Computed values

Task: estimate the PBE result for the (101̄0) face of MoRuP (No. 189) (film thickness 10.5 Å).
Answer: E_vac − E_F 4.09 eV

Task: estimate the PBE+D3(BJ) result for a two-dimensional (2D) nanosheet of In₂GaSe₄ (No. 156) (thickness 1 layer) (remark: doubtful).
Answer: E_vac − E_F 4.12 eV

Q: What does PBE give for the (110) face of Ta₂WRu (No. 123) (film thickness 11.2 Å)?
A: The E_vac − E_F is 4.65 eV.

Task: estimate the PBEsol result for the (11-20) surface of 3R-CaSi2 (R-3m) (5.7 Å film).
Answer: E_vac − E_F 2.78 eV

Q: What does PBEsol give for a (101̄0) surface slab of ZnO (thickness ~8 Å, S replacing the outermost O atoms) (remark: doubtful)?
A: The E_vac − E_F is 4.98 eV.

Experiment gives TiN (Fm-3m) a work function of 4.6 eV.
Task: estimate the PBE result for the (001) face of rocksalt TiN (No. 225) (film thickness 12.7 Å).
Answer: E_vac − E_F 2.92 eV

Q: What does PBEsol give for the (110) surface of MgAgSb (F-43m) (4.6 Å film)?
A: The E_vac − E_F is 3.95 eV.

Q: What does r²SCAN+rVV10 give for a two-dimensional (2D) nanosheet of TaMoS₄ (No. 59) (2-layer)?
A: The E_vac − E_F is 6.14 eV.

Task: estimate the MS2 result for the (101̄0) face of C14 ZrAl₂ (No. 194) (film thickness 13.7 Å).
Answer: E_vac − E_F 3.82 eV

Task: estimate the PBEsol result for a neutral Mo vacancy in a sheet of MoSe2 (under -1% of biaxial strain in its plane, 36-atom cell).
Answer: E_vac − E_F 4.98 eV

Task: estimate the r²SCAN result for a two-dimensional (2D) nanosheet of ZrTe₂ (No. 164) (thickness 1 layer).
Answer: E_vac − E_F 4.94 eV

Q: What does PBE give for the (110) face of ZnPb (No. 221) (film thickness 7.8 Å)?
A: The E_vac − E_F is 3.96 eV.

Task: estimate the PBE result for the (100) face of D022 TiAl₃ (film thickness 5.8 Å).
Answer: E_vac − E_F 4.35 eV

Q: What does PBEsol give for the (100) face of delta-TaNi₃ (film thickness 6.3 Å)?
A: The E_vac − E_F is 4.86 eV.

Q: What does PBE give for the (112̄0) face of PbGe₃ (No. 156) (film thickness 6.3 Å)?
A: The E_vac − E_F is 4.61 eV.

Task: estimate the PBEsol result for a (100) surface slab of TaAsP (approximately 12 Å thick, indexed in the ordered unit cell, with Sb on the outermost As sites).
Answer: E_vac − E_F 4.67 eV

Q: What does PBEsol give for the (100) face of Co₂HfSi₂ (No. 139) (film thickness 5.5 Å)?
A: The E_vac − E_F is 4.63 eV.

Q: What does revPBE give for the (001) face of HfNi₄As₂ (No. 136) (film thickness 9.4 Å)?
A: The E_vac − E_F is 4.21 eV.

Task: estimate the PBEsol result for the (112̄0) face of MgCu₃ (No. 166) (film thickness 8.1 Å).
Answer: E_vac − E_F 3.74 eV

Q: What does PBEsol give for the (110) surface of fluorite-type Al2Cu (Fm-3m) (10.1 Å film)?
A: The E_vac − E_F is 4.54 eV.

Q: What does PBEsol give for the (112̄0) face of PtCuAl₄ (No. 166) (film thickness 8.2 Å)?
A: The E_vac − E_F is 4.52 eV.

Experiment gives BiFeO3 (R3c) a work function of 4.8 eV.
Q: What does PBEsol give for the (112̄0) face of BiFeO₃ (No. 161) (film thickness 8.2 Å) (remark: not the ground state)?
A: The E_vac − E_F is 4.71 eV.

Q: What does r²SCAN+rVV10 give for the (11-20) surface of MgRuN2 (R3m) (4.9 Å film)?
A: The E_vac − E_F is 4.12 eV.

Q: What does r²SCAN+rVV10 give for the (100) face of Pd₂SnGe (No. 31) (film thickness 7.1 Å)?
A: The E_vac − E_F is 4.52 eV.

Q: What does PBEsol give for the (001) face of Ti₂MoSi₆ (No. 21) (film thickness 19.4 Å)?
A: The E_vac − E_F is 3.76 eV.

Task: estimate the PBEsol result for the (001) surface of W2MoSi6 (C222) (13.3 Å film).
Answer: E_vac − E_F 4.38 eV

Q: What does r²SCAN+rVV10 give for a two-dimensional (2D) nanosheet of VS₂ (No. 164) (2-layer)?
A: The E_vac − E_F is 5.67 eV.

Q: What does r²SCAN give for a (110) surface slab of CaLaCd₂ (approximately 11 Å thick)?
A: The E_vac − E_F is 3.20 eV.

Task: estimate the rev-vdW-DF2 result for a two-dimensional (2D) nanosheet of YVS₆ (No. 6) (2-layer) (remark: doubtful).
Answer: E_vac − E_F 6.01 eV

Task: estimate the PBEsol result for a (111) surface slab of Co (thickness ~8 Å, Fe replacing the outermost Co atoms).
Answer: E_vac − E_F 5.28 eV

Experimentally, Ru (P63/mmc) has a work function of 4.52 eV (mean of literature values, surface cleanliness less certain).
Task: estimate the PBE result for the (311) face of fcc Ru (film thickness 6.9 Å).
Answer: E_vac − E_F 4.49 eV

Task: estimate the WC result for the (110) face of HfTi₂N₃ (No. 139) (film thickness 8.7 Å).
Answer: E_vac − E_F 2.34 eV